1. reaction C2H6* → 2 CH3* on Si-terminated ZrSi2(021) (axes c < a < b): RPBE//rev-vdW-DF2 (remark: not checked against measurements) reaction energy for separately adsorbed reactants and products -0.78 eV
2. clean (0001) surface of ruthenium, reaction SiMe3(NHSiMe3) → Si2C5H16N* + CH3* (SiMe3(NHSiMe3) = hexamethyldisilazane), in-plane cell area 1.01 nm²: optB88-vdW//r2SCAN+rVV10 (remark: not checked against measurements) energy of the adsorbed products relative to the separated reactants, with surface annealing -2.07 eV
3. the reaction Hf(NH3)Cl2* → Hf(NH2)Cl2* + H* on Hf/N-terminated HfN(100): optB88-vdW//rev-vdW-DF2 (remark: this method puts whole depositions too far uphill; the program warned about an electronic state) reaction energy for separately adsorbed reactants and products -1.03 eV
4. hydroxylated anatase TiO2(001) with 4.7 terminal OH/nm², reaction O-H* + O-Ti(NMe2)3* → (O)2Ti(NMe2)2* + HNMe2 (later ligand exchange; following O-H* + Ti(NMe2)4 → O-Ti(NMe2)3* + HNMe2; the grafted Ti is bonded to one O of the surface), in-plane supercell area 1.28 nm²: r2SCAN+rVV10 (remark: not checked against measurements; may be largely strain) reaction energy ΔEr to the isolated products -0.10 eV, ΔE_rxn (adsorbed products, before desorption) -0.44 eV, energy needed to release the adsorbed product into the gas phase 0.34 eV
5. loss of one Br atom from adsorbed MoOBr3 to the Mo(110) surface, leaving MoOBr2* and Br*, at a carbon precoverage of 8.9 atoms per nm², slab cell with a surface area of 1.12 nm²: RPBE//rev-vdW-DF2 (remark: this method puts whole depositions too far uphill; the surface itself rearranges; an adsorbed state may be short-lived; the layer rearranges into a higher form than its reference, and a lower one may exist; the layer rearranges into a lower form than its reference; the layer has a lower arrangement that the search missed; may include a further rebuilding of the surface) reaction energy for separately adsorbed reactants and products -1.59 eV
6. amorphous Si3N4 with 4.3×10¹⁴ cm⁻² NH2 and 4.3×10¹⁴ cm⁻² NH, reaction N-H* + HfCl4 → N-HfCl3* + HCl at a full inhibitor layer of acetylacetone (enol) (bound by Hacac + NH2* → C5H7O2* + NH3; 3.4 per nm²), in-plane cell area 1.16 nm²: ωB97M-V//r2SCAN+rVV10 (remark: not checked against measurements; its edge-sharing tetrahedra may be unusually reactive; one patch of a glass that a learned potential made; the slab has a lower form) reaction energy between isolated reactants and isolated products 0.99 eV
7. Si(100)-(2×1):H with one H per dimer atom, reaction PH2(tBu) → PH(tBu)* + H* (opening one of the surface's Si-Si bonds; PH2(tBu) = (tert-butyl)phosphine), in-plane cell area 1.18 nm²: ωB97M-V//r2SCAN+rVV10 (remark: not checked against measurements) energy of the adsorbed products relative to the separated reactants -0.61 eV
8. dissociation of adsorbed HCOOH into adsorbed COOH and H on CH2CHCH2-precovered Rh(111) (3.0 CH2CHCH2 per nm²), slab cell with a surface area of 1.01 nm²: optB88-vdW//rev-vdW-DF2 (remark: not checked against measurements) reaction energy for separately adsorbed reactants and products -0.70 eV
9. reaction of adsorbed RhH with adsorbed H to give adsorbed Rh and adsorbed H2 on Al/Rh-terminated RhAl(110): r2SCAN+rVV10//rev-vdW-DF2 (remark: this method puts whole depositions too far uphill) reaction energy for separately adsorbed reactants and products 0.46 eV
10. the reaction Al(dmap)Cl2* → AlCl2* + dmap* on Al/Ni-terminated NiAl(110), dmap: 1-dimethylamino-2-propoxide: RPBE//rev-vdW-DF2 (remark: this method puts whole depositions too far uphill; an adsorbate has partly split) reaction energy for separately adsorbed reactants and products 0.84 eV
11. bare W(110), reaction Zr(NMe2)4 → C8H23N4Zr* + H* (by C-H scission; Zr(NMe2)4 = tetrakis(dimethylamido)zirconium) at a full inhibitor layer of acetic acid (bound by AcOH → C2H3O2* + ½ H2; 7.4 per nm²), less one molecule per cell,, 1.48 nm² cell: optB88-vdW//r2SCAN+rVV10 (remark: not checked against measurements; a product has no bond to the surface, and might desorb) energy of the adsorbed products relative to the separated reactants 0.47 eV
12. amorphous Ta2O5 with 4.7 OH per nm², reaction Hf(MeCp)2Me2 → Hf(MeCp)2Me* + Me* (Hf(MeCp)2Me2 = dimethylbis(methylcyclopentadienyl)hafnium), 1.27 nm² cell: optB88-vdW//r2SCAN+rVV10 (remark: not checked against measurements; one patch of a glass that a learned potential made; the slab has a lower form) energy of the adsorbed products relative to the separated reactants -1.92 eV
13. clean Si(001)-(2×1) under +3.0% biaxial strain, reaction Ga (second layer) + Si (top layer) → Ga (top layer) + Si (second layer) (direct exchange between the top two layers; the two bonded atoms swap places directly, with no adatom or vacancy to help), in-plane supercell area 2.51 nm²: RPBE//r2SCAN+rVV10 (remark: not checked against measurements; a bare dimer is flat rather than buckled in some state; on this stretched face a flat dimer may be lower; other bonds change too) E_rxn -0.53 eV
14. amorphous SiO2, reaction Si-O + NH3 → Si-NH2 + H-O of one molecule with one Si-O bond, at one 1.65 Å bond picked for a low transition state and for a low product, with the attacked Si bonded to 4 O, and the leaving O to 2 Si at an angle of 157° to the bond: PBE0-D3(BJ) on r2SCAN+rVV10 geometries (remark: the same calculation in r2SCAN+rVV10 missed its lab check on reaction energies; a learned potential made the glass) ΔEr with respect to the isolated gas molecule and the empty glass host (exothermic if < 0) -0.32 eV
15. bare (10-10) surface of wurtzite ZnO, ligand transfer O* + CCl4 → O-CCl3* + Cl*, which hands Cl to a top Zn atom (originally bonded to 3 O), 1.34 nm² slab cell: rev-vdW-DF2//r2SCAN+rVV10 (remark: not checked against measurements; other bonds change too) reaction energy relative to the separated reactants -3.00 eV
16. AlH(CH3)2Cl* dissociation to AlH(CH3)2* + Cl* on the Al3Sc(111) surface exposing both Al and Sc: rev-vdW-DF2 (remark: this method puts whole depositions too far uphill) reaction energy for separately adsorbed reactants and products -0.10 eV
17. amorphous HfO2 film surface with an areal OH density of 6.7/nm², reaction Hf(NMe2)4 → HfC8H24N4(H)* (in which the surface's O-H bond parts, with what it took from the surface in brackets; Hf(NMe2)4 = tetrakis(dimethylamido)hafnium) at a full inhibitor layer of iodoethane (bound by EtI → C2H5* + I*; 1.7 per nm²), in-plane cell area 1.19 nm²: ωB97M-V//r2SCAN+rVV10 (remark: not checked against measurements; one patch of a glass that a learned potential made; other bonds change too) energy of the adsorbed products relative to the separated reactants -2.32 eV
18. formation of SiHBr2* and an adsorbed hydrogen atom from SiH2Br2* on silicon-terminated C49-type TiSi2(021) (Miller indices for a < c < b): optB88-vdW//rev-vdW-DF2 (remark: not checked against measurements) reaction energy for separately adsorbed reactants and products -0.93 eV
19. hydrogenated amorphous silicon nitride (SiN:H) with 20% H (modelled as Si44N62H26), reaction Si-H + H2S → Si-SH + H2 of one molecule with one Si-H bond, at one 1.47 Å bond picked as typical, with the attacked Si bonded to 1 H and 3 N, and the leaving H to 1 Si: r2SCAN on r2SCAN+rVV10 geometries (remark: the same calculation in r2SCAN+rVV10 missed its lab check on reaction energies; the glass is a bond-switching model) net reaction energy (zero at infinitely separated molecule and glass, byproduct evolved as free gas, exothermic negative) 0.15 eV
20. the reaction Cu(hfac)* → Cu(CF3C(O)CC(CF3)O)* + H* on Cu(111), hfac: hexafluoroacetylacetonate: optB88-vdW//rev-vdW-DF2 (remark: this method puts whole depositions too far uphill) reaction energy for separately adsorbed reactants and products 0.89 eV
21. clean TiN (100) facet, reaction MoF6 → MoF5* + F* at a full inhibitor layer of aniline (bound by aniline → C6H6N* + ½ H2; 4.5 per nm²), in-plane cell area 1.78 nm²: optB88-vdW//r2SCAN+rVV10 (remark: not checked against measurements) energy of the adsorbed products relative to the separated reactants -1.80 eV
22. decomposition of surface-bound CH3C(CH2)N to surface-bound CH3CN and CH2 on silicon-terminated CoSi2(111): RPBE//rev-vdW-DF2 (remark: not checked against measurements) reaction energy for separately adsorbed reactants and products 0.84 eV
23. amorphous InGaZnO4 film surface with an areal OH density of 6.9/nm², reaction O-H* + HfCl4 → O-HfCl3* + HCl, in-plane cell area 1.16 nm²: optB88-vdW//r2SCAN+rVV10 (remark: not checked against measurements; one patch of a glass that a learned potential made; the slab has a lower form) energy of the adsorbed products relative to the separated reactants -1.82 eV, reaction energy between isolated reactants and isolated products -1.34 eV, energy cost of desorbing the volatile by-product 0.49 eV
24. amorphous Al2O3 film surface with an areal OH density of 7.2/nm², reaction OH* + triazole → C2H2N3* + H2O (triazole = 1,2,4-triazole), in-plane cell area 1.11 nm²: rev-vdW-DF2//r2SCAN+rVV10 (remark: not checked against measurements; one patch of a glass that a learned potential made; other bonds change too; the slab has a lower form) energy of the adsorbed products relative to the separated reactants -0.36 eV, reaction energy between isolated reactants and isolated products 0.32 eV, energy cost of desorbing the volatile by-product 0.67 eV
25. surface reaction Al(C2H5)3Br(a) → Al(C2H5)2Br(a) + C2H5(a) over Al-terminated TiAl(110) (γ phase): rev-vdW-DF2 (remark: this method puts whole depositions too far uphill) reaction energy for separately adsorbed reactants and products -0.47 eV
26. *Al(C2H5)I2 → *Al(C2H5)I + *I on Al3Ta(110) (Al-terminated): rev-vdW-DF2 (remark: this method puts whole depositions too far uphill) reaction energy for separately adsorbed reactants and products 0.27 eV
27. amorphous MoO3 with 4.1 OH/nm² (model of the native oxide on Mo), reaction Hf(NMe2)4 → Hf(NMe2)3* + NMe2* (Hf(NMe2)4 = tetrakis(dimethylamido)hafnium) at a full inhibitor layer of (dimethylamino)trimethylsilane (bound by SiMe3(NMe2) + H* → SiC3H9* + C2H7N; 2.7 per nm²), less one molecule per cell,, in-plane cell area 1.46 nm²: rev-vdW-DF2//r2SCAN+rVV10 (remark: not checked against measurements; one patch of a glass that a learned potential made) energy of the adsorbed products relative to the separated reactants -0.75 eV
28. surface reaction cyclo[C(CH2CH3)(SiH)CHCHCHCH](ads) → EtCp(ads) + SiH(ads) on Ni-terminated δ-Ni2Si(100) (b < a < c setting): optB88-vdW//rev-vdW-DF2 (remark: not checked against measurements) reaction energy for separately adsorbed reactants and products -0.17 eV
29. surface reaction CH3OH_ads → CH3_ads + OH_ads over Pt(111): rev-vdW-DF2 (remark: not checked against measurements) reaction energy for separately adsorbed reactants and products 0.23 eV
30. reaction Ta(N(CH3)2)2(NH)* → Ta(N(CH3)2)(NH)* + N(CH3)2* on N-terminated ε-TaN(10-11): RPBE//rev-vdW-DF2 (remark: this method puts whole depositions too far uphill) reaction energy for separately adsorbed reactants and products 0.43 eV
31. NH_ads + O_ads -> OH_ads + N_ads on NiSi(111) (mixed Ni/Si-terminated): RPBE//rev-vdW-DF2 (remark: not checked against measurements) reaction energy for separately adsorbed reactants and products 0.54 eV
32. (100) face of MgO with no preadsorbed species, etch step *OH + *OH → *O + H2O(g) (H2O forming from OH and a neighbouring OH; once the site has reacted with 2 HBr), A_cell = 1.41 nm²: rev-vdW-DF2//r2SCAN+rVV10 (remark: not checked against measurements; may include halogens' moves to other cations; other bonds change too; the initial surface may have a lower form) reaction energy (to the separated products, at the best site found) 1.69 eV